First-principles data

With r2SCAN meta-GGA, we obtain for tetragonal CrNi2Rh5 (I4/mmm) a K0 of 232 GPa.
With r2SCAN meta-GGA, we obtain for tetragonal FePt8 (I4/mmm) a K0 of 261 GPa.
Calculations on Sc2SiO5 (I41/amd) with r2SCAN meta-GGA yield a K0 of 178 GPa.
Calculations on trigonal Ba3Cu2 (P-3m1) with r2SCAN meta-GGA yield a K0 of 19 GPa.